compound; space group; method; result
Ni₃S₈V₂; Pbam; r²SCAN; "nearest neighbours (Ni–S) 2.17 Å; nearest neighbours (V–S) 2.29 Å"
La2Pt4Ge3P; P-4m2; r²SCAN; "nearest neighbours (Pt–Ge) 2.47 Å; nearest neighbours (Pt–P) 2.47 Å; nearest neighbours (La–Ge) 3.25 Å"
C₂₆H₄₆Si₂; P-1; r²SCAN+rVV10; "nearest neighbours (C–H) 1.09 Å; nearest neighbours (C–C) 1.22 Å; nearest neighbours (Si–C) 1.83 Å"
BIrMg; P-6m2; r²SCAN; "nearest neighbours (Ir–B) 2.02 Å; nearest neighbours (Mg–Ir) 2.85 Å"
TaVMo2; P4/mmm; r²SCAN; "nearest neighbours (V–Mo) 2.68 Å; nearest neighbours (Ta–Mo) 2.76 Å"
Al₃CaY₅; P6₃/mcm; r²SCAN; "nearest neighbours (Y–Al) 3.03 Å; nearest neighbours (Ca–Ca) 3.35 Å; nearest neighbours (Y–Y) 3.35 Å"
AgMg₂Rh; Fm-3m; r²SCAN; "nearest neighbours (Mg–Ag) 2.75 Å; nearest neighbours (Mg–Rh) 2.75 Å"
Cs₂F₁₂Fe₃Li; R-3m; r²SCAN+U; "nearest neighbours (Fe–F) 1.87 Å; nearest neighbours (Li–F) 2.03 Å; nearest neighbours (Cs–F) 3.11 Å"
Cl₆IrKRb₂; P-3m1; r²SCAN+rVV10; "nearest neighbours (Ir–Cl) 2.37 Å; nearest neighbours (K–Cl) 3.04 Å; nearest neighbours (Rb–Cl) 3.28 Å"
Mg8NiIn2; Immm; r²SCAN; "nearest neighbours (Mg–Ni) 2.52 Å; nearest neighbours (Mg–In) 3.00 Å; nearest neighbours (Mg–Mg) 3.04 Å"
B₅Ba₂Fe₃; C2; r²SCAN; "nearest neighbours (B–B) 1.63 Å; nearest neighbours (Fe–B) 1.99 Å; nearest neighbours (Ba–B) 2.76 Å"
Cs₂Pd₄S₁₇U₆; P4/mnc; r²SCAN; "nearest neighbours (Pd–S) 2.35 Å; nearest neighbours (U–S) 2.69 Å; nearest neighbours (Cs–S) 3.41 Å"